[DFT-r2SCAN] AlY₃O [Pm-3m, no. 221]: length of lattice vector a = 4.720 angstrom, crystallographic density Dx = 4.892 g cm⁻³, average nearest-neighbor distance = 2.555 angstrom
[DFT-r2SCAN] Al₃In₃P₂Sb₄ [P3m1, no. 156], at 3 gigapascals: length of lattice vector a = 4.263 angstrom, c = 21.12 angstrom, crystallographic density Dx = 4.868 g cm⁻³, average nearest-neighbor distance = 2.551 angstrom, shortest bond length from Al to its first coordination sphere = 2.353 angstrom, first-shell Al bond distance (max.) = 2.639 angstrom
[DFT-r2SCAN] Ni2AuSn [Fm-3m]: length of lattice vector a = 6.138 angstrom, crystallographic density Dx = 12.44 g cm⁻³, average nearest-neighbor distance = 2.658 angstrom
[DFT-r2SCAN] CdO [Fm-3m, no. 225]: length of lattice vector a = 4.706 angstrom, crystallographic density Dx = 8.184 g cm⁻³, average nearest-neighbor distance = 2.353 angstrom, shortest bond length from Cd to its first coordination sphere = 2.353 angstrom, first-shell Cd bond distance (max.) = 2.353 angstrom; vs experiment: a = 4.695 Å (NaCl type, slightly oxygen-deficient, about CdO0.995), density = 8.21 g/cm³ (halite type)
[r²SCAN+D3(BJ)] ordered In₀.₅Al₀.₅S₀.₅Se₀.₅ [Pm, no. 6]: length of lattice vector a = 6.606 angstrom, b-axis length = 3.794 angstrom, c = 8.497 angstrom, crystallographic density Dx = 4.096 g cm⁻³, average nearest-neighbor distance = 2.430 angstrom, cell angle beta (conventional cell) = 105.7 degrees
[DFT-r2SCAN] CdHg3S4 [R3m], at 0.5 GPa: length of lattice vector a = 4.174 angstrom, c = 40.82 angstrom, crystallographic density Dx = 6.814 g cm⁻³, average nearest-neighbor distance = 2.552 angstrom
[r²SCAN+D3(BJ)] SiTe₂ [Ibam, no. 72], -1.5% (001) biaxial strain: length of lattice vector a = 6.672 angstrom, b-axis length = 9.411 angstrom, c = 6.441 angstrom, crystallographic density Dx = 4.653 g cm⁻³, average nearest-neighbor distance = 2.521 angstrom, shortest bond length from Si to its first coordination sphere = 2.521 angstrom; vs experiment: unstrained SiTe2 (phase not stated): density = 4.39 g/cm³
[DFT-r2SCAN] Au: length of lattice vector a = 4.124 angstrom, crystallographic density Dx = 18.65 g cm⁻³, average nearest-neighbor distance = 2.916 angstrom, shortest bond length from Au to its first coordination sphere = 2.916 angstrom, first-shell Au bond distance (max.) = 2.916 angstrom; vs experiment: a = 4.079 Å (fcc, 298 K, X-ray diffraction), density = 19.32 g/cm³ (cast)
[DFT-r2SCAN] Al₇InN₅AsP₂ [Pm, no. 6], +1% uniaxial deformation along [010]: length of lattice vector a = 5.980 angstrom, b-axis length = 3.486 angstrom, c = 11.18 angstrom, crystallographic density Dx = 3.640 g cm⁻³, average nearest-neighbor distance = 2.018 angstrom, shortest bond length from P to its first coordination sphere = 2.233 angstrom
[DFT-r2SCAN] Ti2WCu [Fm-3m]: length of lattice vector a = 6.209 angstrom, crystallographic density Dx = 9.520 g cm⁻³, average nearest-neighbor distance = 2.689 angstrom
[DFT-r2SCAN] TiPdZnAl [F-43m]: length of lattice vector a = 6.192 angstrom, crystallographic density Dx = 6.902 g cm⁻³, average nearest-neighbor distance = 2.681 angstrom
[DFT-HSE06] ScGe₂SbTe₅ [Cm, no. 8]: length of lattice vector a = 13.45 angstrom, b-axis length = 5.989 angstrom, c = 9.428 angstrom, crystallographic density Dx = 5.761 g cm⁻³, average nearest-neighbor distance = 2.791 angstrom, cell angle beta (conventional cell) = 133.9 degrees
[r²SCAN+D3(BJ)] VF₂Cl₂ [P2/c, no. 13], at 3 gigapascals: length of lattice vector a = 4.788 angstrom, c = 4.763 angstrom, crystallographic density Dx = 3.219 g cm⁻³, average nearest-neighbor distance = 1.975 angstrom, ΔV/V0 = -14.66 %
[DFT-r2SCAN] Ti₄TaC₅ [I4/m, no. 87]: length of lattice vector a = 6.886 angstrom, c = 4.363 angstrom, crystallographic density Dx = 6.941 g cm⁻³, average nearest-neighbor distance = 2.163 angstrom
[r²SCAN+rVV10] 1T-GeI₂, -0.75% (0001) biaxial strain: length of lattice vector a = 4.192 angstrom, c = 6.930 angstrom, crystallographic density Dx = 5.139 g cm⁻³, average nearest-neighbor distance = 2.993 angstrom, shortest bond length from Ge to its first coordination sphere = 2.993 angstrom, first-shell Ge bond distance (max.) = 2.993 angstrom; vs experiment: unstrained GeI2 (hexagonal, P-3m1): a = 4.249, c = 6.833 Å (single crystal)
[DFT-r2SCAN] Mg₃GeN [Pm-3m, no. 221]: length of lattice vector a = 4.229 angstrom, crystallographic density Dx = 3.502 g cm⁻³, average nearest-neighbor distance = 2.290 angstrom